Calculated properties

[DFT (PBEsol)] As1 Ba1 Bi1 O1 Sr3 (space group I4mm, No. 107): direction-averaged hole mass mh (harmonic mean) = 0.235 m₀, GH = 26.53 GPa, Young's modulus (Voigt–Reuss–Hill average) = 65.50 GPa, elastic constant C11 = 87.36 GPa, elastic constant C12 = 27.35 GPa, elastic constant C13 = 21.66 GPa
[DFT (r2SCAN)] Cd1 S1 Se1 Te2 Zn3 (space group Cm, No. 8): direction-averaged hole mass mh (harmonic mean) = 0.261 m₀, maximum zone-centre vibrational frequency of the computational cell = 280.3 cm⁻¹, excess enthalpy over a mechanical mixture of I4̄2m Cd₄SSeTe₂ and I4̄2m Zn₄SSeTe₂ = 6.716 meV per atom
[r2SCAN+rVV10] CsAgC2 (space group P4/mmm) (remark: doubtful): direction-averaged hole mass mh (harmonic mean) = 0.836 m₀
[MN15-L] Al1 As2 In3 Sb2 (space group Pmm2, No. 25): direction-averaged hole mass mh (harmonic mean) = 0.087 m₀
[DFT (r2SCAN)] copper indium gallium oxide Cu₂InGaO₄ (space group P2/m, No. 10) (remark: doubtful): direction-averaged hole mass mh (harmonic mean) = 1.167 m₀
[DFT (r2SCAN)] Al6 As1 P2 Sb3 (space group P3m1, No. 156): direction-averaged hole mass mh (harmonic mean) = 0.300 m₀
[DFT (r2SCAN)] Cl1 Li2 Na1 Se1 (space group I4mm, No. 107): direction-averaged hole mass mh (harmonic mean) = 1.092 m₀
[AM05] barium magnesium oxide BaMgO₂ (space group P4/nmm, No. 129) (remark: doubtful): direction-averaged hole mass mh (harmonic mean) = 1.497 m₀
[DFT (PBEsol)] Ba4N2BrI (space group R-3m): direction-averaged hole mass mh (harmonic mean) = 1.357 m₀, GH = 18.25 GPa, Young's modulus (Voigt–Reuss–Hill average) = 47.78 GPa, elastic constant C11 = 62.83 GPa, elastic constant C12 = 29.40 GPa
[LDA+U] zinc titanium oxide Zn₆TiO₈ (space group Fm3̄m, No. 225): direction-averaged hole mass mh (harmonic mean) = 0.849 m₀, GH = 69.30 GPa, Young's modulus (Voigt–Reuss–Hill average) = 183.7 GPa, elastic constant C11 = 248.9 GPa, elastic constant C12 = 138.9 GPa
[MS-B86bl] silver hafnium selenide Ag₂HfSe₃ (space group Imm2, No. 44): direction-averaged hole mass mh (harmonic mean) = 0.514 m₀
[DFT (r2SCAN)] magnesium cadmium zinc sulfide MgCdZnS₃ (space group P1, No. 1): direction-averaged hole mass mh (harmonic mean) = 0.505 m₀, GH = 23.22 GPa, Young's modulus (Voigt–Reuss–Hill average) = 62.28 GPa, Hill-averaged Poisson ratio = 0.341, longitudinal acoustic velocity (polycrystalline average) = 5.115 km s⁻¹
[LMBJ] CsLi2Sb (space group Amm2) (remark: doubtful): direction-averaged hole mass mh (harmonic mean) = 0.517 m₀
[mTASK] potassium silver chloride K₃AgCl₄ (space group Cmmm, No. 65) (remark: doubtful): direction-averaged hole mass mh (harmonic mean) = 8.357 m₀
[rVV10] LaBrI2 (space group Cmcm): direction-averaged hole mass mh (harmonic mean) = 0.679 m₀, GH = 9.94 GPa, Young's modulus (Voigt–Reuss–Hill average) = 25.95 GPa, Hill-averaged Poisson ratio = 0.305
[DFT (r2SCAN)] Cl2 I1 P1 Zn3 (space group Pm, No. 6): direction-averaged hole mass mh (harmonic mean) = 0.425 m₀
[DFT (PBEsol)] Cu2ZnCdV2O8 (space group C2/m): direction-averaged hole mass mh (harmonic mean) = 2.095 m₀, GH = 37.86 GPa, Young's modulus (Voigt–Reuss–Hill average) = 103.7 GPa, maximum zone-centre vibrational frequency of the computational cell = 821.0 cm⁻¹, excess enthalpy over a mechanical mixture of Cmcm CuCdVO₄ and Cmcm CuZnVO₄ = 0.901 meV per atom, Hill-averaged Poisson ratio = 0.369
[DFT (r2SCAN)] Cs-Rb-Au compound CsRb₂Au₃ (space group P4/mmm, No. 123): direction-averaged hole mass mh (harmonic mean) = 0.190 m₀
[DFT-LDA] Cd2HgZnTe4 (space group Amm2): direction-averaged hole mass mh (harmonic mean) = 0.082 m₀
[r2SCAN+rVV10] In2Br4ICl (space group Cm) (remark: doubtful): direction-averaged hole mass mh (harmonic mean) = 2.272 m₀
[DFT (PBEsol)] Al5P3As2 (space group R3m): direction-averaged hole mass mh (harmonic mean) = 0.304 m₀, GH = 43.15 GPa, Young's modulus (Voigt–Reuss–Hill average) = 109.9 GPa, elastic constant C11 = 147.0 GPa, elastic constant C12 = 52.29 GPa
[DFT (PBEsol)] lithium beryllium zinc antimonide Li₂BeZnSb₂ (space group P4̄m2, No. 115): direction-averaged hole mass mh (harmonic mean) = 0.151 m₀, GH = 31.33 GPa, Young's modulus (Voigt–Reuss–Hill average) = 77.94 GPa, elastic constant C11 = 96.77 GPa, elastic constant C12 = 22.27 GPa
[MS0] zinc hafnium nitride ZnHfN₂ (space group R3̄m, No. 166): direction-averaged hole mass mh (harmonic mean) = 0.487 m₀, relative energy vs. the P3m1 polymorph = 84.46 meV per atom
[r2SCAN+rVV10+SOC] lead bismuth sulfide Pb₃Bi₂S₆ (space group R3̄m, No. 166) (remark: doubtful): direction-averaged hole mass mh (harmonic mean) = 0.315 m₀